Calculated properties

hybrid DFT (HSE06) gives ordered Ta<sub>0.25</sub>Nb<sub>0.75</sub>C (space group Pm-3m, #221) an atomic volume of 11 Å³/atom.
DFT-PBEsol predicts that Y<sub>2</sub>SbSe (space group R-3m, #166) (on the lattice of Sc2SbSe) has a min. optical phonon freq. at Γ (imag. as negative) of 169.7 cm^-1.